With r2SCAN, we obtain for the recoil ejection of GaF from the surface of GaN(10-10), with one F on each top Ga and one H on each top N (kick along the outward normal to the group GaF as a whole, which has 3 Ga-N bonds to the surface and whose Ga lies 1.60 Å below the highest atom, 0.99 nm² cell at 0 K) a mean Ga-N bond length between it and the substrate before the kick of 1.94 Å, a d(Ga-F) within the group, prior to the kick of 1.78 Å, a total Bader charge of the group before recoil of 1.00 e, a q<sub>Bader</sub> of the kicked Ga (before the kick) of 1.74 e and an average Bader charge on the bonded N neighbours prior to recoil of -1.58 e.